Computed values

Calculations on KGeICl2 [P21/m] with r2SCAN+rVV10 yield an electron DOS effective mass of 1.4 m_e, an effective conduction band density of states (300 K) of 4.2e+19 cm⁻³, a splitting between the lowest and second-lowest conduction bands of 0.24 eV, a hole effective mass mh* of 0.68 m_e, an effective hole mass for density of states calculations of 2.4 m_e and a hole effective density of states (Nv) at room temperature of 9.1e+19 cm⁻³.
With DFT (r2SCAN), we obtain for Hf4CuC2 [Cmcm] an interband ε2 at 3 eV of 9.5 and an interband ε2 at 5 eV of 8.0.
Calculations on CaTa2O6 [C2/m] with DFT (r2SCAN) yield an absolute value of eQV_zz/h at the tantalum nucleus of 1170 MHz and a highest-frequency Ta NQR line of 250 MHz.
With r2SCAN+rVV10, we obtain for Th5GeSe4 [Immm] a partial DOS of Th 6d states at EF per eV and Th atom of 0.69, a partial DOS of Th 5f states at EF per eV and Th atom of 0.44, a partial DOS of Ge 4s states at EF per eV and Ge atom of 0.002, a partial DOS of Ge 4p states at EF per eV and Ge atom of 0.14 and a partial DOS of Se 4p states at EF per eV and Se atom of 0.045.